At the r2SCAN level, CuCrTeO<sub>6</sub> (space group P4<sub>2</sub>nm) (for T = 600 K) shows a phonon frequency at which cumulative κ<sub>lat</sub> reaches 50% of the total of 96 cm⁻¹ and a phonon frequency at which cumulative κ<sub>lat</sub> reaches 90% of the total of 211 cm⁻¹.

At the r2SCAN level, CuInGeS4 (space group I-4) (at 300 K) shows a phonon frequency at which cumulative κ<sub>lat</sub> reaches 50% of the total of 40 cm⁻¹ and a phonon frequency at which cumulative κ<sub>lat</sub> reaches 90% of the total of 65 cm⁻¹.

According to r²SCAN+rVV10, ordered Mg<sub>0.5</sub>Zn<sub>0.5</sub>Te (space group R3m) (for T = 300 K) has a phonon frequency at which cumulative κ<sub>lat</sub> reaches 50% of the total of 36 cm⁻¹ and a phonon frequency at which cumulative κ<sub>lat</sub> reaches 90% of the total of 73 cm⁻¹.

At the r2SCAN level, NbFeRuAl (space group F-43m) (at 600 K) shows a phonon frequency at which cumulative κ<sub>lat</sub> reaches 50% of the total of 133 cm⁻¹ and a phonon frequency at which cumulative κ<sub>lat</sub> reaches 90% of the total of 246 cm⁻¹.

At the r2SCAN level, ScCrS<sub>3</sub> (space group R-3) (for T = 600 K) shows a phonon frequency at which cumulative κ<sub>lat</sub> reaches 50% of the total of 74 cm⁻¹ and a phonon frequency at which cumulative κ<sub>lat</sub> reaches 90% of the total of 195 cm⁻¹.

At the r2SCAN level, CsSmO2 (space group P63/mmc, no. 194) (evaluated at temperature T = 600 K) shows a phonon frequency at which cumulative κ<sub>lat</sub> reaches 50% of the total of 69 cm⁻¹ and a phonon frequency at which cumulative κ<sub>lat</sub> reaches 90% of the total of 148 cm⁻¹.

According to r2SCAN, HgCd<sub>5</sub>O<sub>6</sub> (space group C2/m) (for T = 300 K) has a phonon frequency at which cumulative κ<sub>lat</sub> reaches 50% of the total of 46 cm⁻¹ and a phonon frequency at which cumulative κ<sub>lat</sub> reaches 90% of the total of 206 cm⁻¹.

According to r2SCAN, sodalite-type Na<sub>4</sub>Ga<sub>3</sub>Ge<sub>3</sub>O<sub>12</sub>(BH<sub>4</sub>) (for T = 300 K) has a phonon frequency at which cumulative κ<sub>lat</sub> reaches 50% of the total of 37 cm⁻¹ and a phonon frequency at which cumulative κ<sub>lat</sub> reaches 90% of the total of 104 cm⁻¹.

At the r²SCAN+rVV10 level, AlSiSe<sub>3</sub> (space group P-31m) (for T = 600 K) shows a phonon frequency at which cumulative κ<sub>lat</sub> reaches 50% of the total of 57 cm⁻¹ and a phonon frequency at which cumulative κ<sub>lat</sub> reaches 90% of the total of 105 cm⁻¹.

At the r2SCAN level, Sr<sub>3</sub>P<sub>3</sub>N<sub>7</sub> (space group P2/c) (for T = 600 K) shows a phonon frequency at which cumulative κ<sub>lat</sub> reaches 50% of the total of 62 cm⁻¹ and a phonon frequency at which cumulative κ<sub>lat</sub> reaches 90% of the total of 543 cm⁻¹.

At the r²SCAN+rVV10 level, tin(IV) fluoride (space group I4/mmm) (for T = 600 K) shows a phonon frequency at which cumulative κ<sub>lat</sub> reaches 50% of the total of 79 cm⁻¹ and a phonon frequency at which cumulative κ<sub>lat</sub> reaches 90% of the total of 201 cm⁻¹.

According to r²SCAN+rVV10, La<sub>2</sub>Cl<sub>5</sub> (space group P2<sub>1</sub>/m) (for T = 600 K) has a phonon frequency at which cumulative κ<sub>lat</sub> reaches 50% of the total of 40 cm⁻¹ and a phonon frequency at which cumulative κ<sub>lat</sub> reaches 90% of the total of 89 cm⁻¹.

At the r2SCAN level, KCuO (space group I4/mmm) (for T = 300 K) shows a phonon frequency at which cumulative κ<sub>lat</sub> reaches 50% of the total of 45 cm⁻¹ and a phonon frequency at which cumulative κ<sub>lat</sub> reaches 90% of the total of 107 cm⁻¹.

At the r2SCAN level, Sr<sub>9</sub>Cu<sub>2</sub>Zn<sub>4</sub>O<sub>14</sub> (space group C2/m) (for T = 600 K) shows a phonon frequency at which cumulative κ<sub>lat</sub> reaches 50% of the total of 52 cm⁻¹ and a phonon frequency at which cumulative κ<sub>lat</sub> reaches 90% of the total of 140 cm⁻¹.

According to r²SCAN+rVV10, AgAl3As2Te2 (space group P-4m2) (at 300 K) has a phonon frequency at which cumulative κ<sub>lat</sub> reaches 50% of the total of 63 cm⁻¹ and a phonon frequency at which cumulative κ<sub>lat</sub> reaches 90% of the total of 183 cm⁻¹.

At the r²SCAN+U level, NiMnTi2O6 (space group R3, no. 146) (evaluated at temperature T = 300 K) shows a phonon frequency at which cumulative κ<sub>lat</sub> reaches 50% of the total of 76 cm⁻¹ and a phonon frequency at which cumulative κ<sub>lat</sub> reaches 90% of the total of 198 cm⁻¹.

According to r2SCAN, LaBiO2Se (space group P21/m) (at 600 K) has a phonon frequency at which cumulative κ<sub>lat</sub> reaches 50% of the total of 42 cm⁻¹ and a phonon frequency at which cumulative κ<sub>lat</sub> reaches 90% of the total of 316 cm⁻¹.

At the r2SCAN level, GeO2 (space group I-42d) (at 300 K) shows a phonon frequency at which cumulative κ<sub>lat</sub> reaches 50% of the total of 69 cm⁻¹ and a phonon frequency at which cumulative κ<sub>lat</sub> reaches 90% of the total of 181 cm⁻¹.

At the r2SCAN level, ordered Sr<sub>0.5</sub>Ca<sub>0.5</sub>SnO<sub>3</sub> (space group Pmn2<sub>1</sub>) (for T = 300 K) shows a phonon frequency at which cumulative κ<sub>lat</sub> reaches 50% of the total of 68 cm⁻¹ and a phonon frequency at which cumulative κ<sub>lat</sub> reaches 90% of the total of 273 cm⁻¹.

At the r2SCAN level, Li2ZrF6 (space group P-31m) (at 300 K) shows a phonon frequency at which cumulative κ<sub>lat</sub> reaches 50% of the total of 88 cm⁻¹ and a phonon frequency at which cumulative κ<sub>lat</sub> reaches 90% of the total of 230 cm⁻¹.

According to r2SCAN, Y<sub>2</sub>MnS<sub>4</sub> (space group Fd-3m) (for T = 300 K) has a phonon frequency at which cumulative κ<sub>lat</sub> reaches 50% of the total of 34 cm⁻¹ and a phonon frequency at which cumulative κ<sub>lat</sub> reaches 90% of the total of 97 cm⁻¹.

According to r²SCAN+rVV10, Sr<sub>3</sub>P<sub>4</sub> (space group Fdd2) (for T = 600 K) has a phonon frequency at which cumulative κ<sub>lat</sub> reaches 50% of the total of 44 cm⁻¹ and a phonon frequency at which cumulative κ<sub>lat</sub> reaches 90% of the total of 94 cm⁻¹.

According to r2SCAN, 2H-AuAlO2 (space group P63/mmc) (at 300 K) has a phonon frequency at which cumulative κ<sub>lat</sub> reaches 50% of the total of 110 cm⁻¹ and a phonon frequency at which cumulative κ<sub>lat</sub> reaches 90% of the total of 356 cm⁻¹.

According to r²SCAN+U, NiAlCrO<sub>4</sub> (space group P4<sub>1</sub>22) (for T = 300 K) has a phonon frequency at which cumulative κ<sub>lat</sub> reaches 50% of the total of 85 cm⁻¹ and a phonon frequency at which cumulative κ<sub>lat</sub> reaches 90% of the total of 152 cm⁻¹.